Simulation summary

Formula & Symmetry & Theory & Volume [Å³ per atom] \\
\hline
BaCaAgIO$_6$ & Cm & HSE & 14.2 \\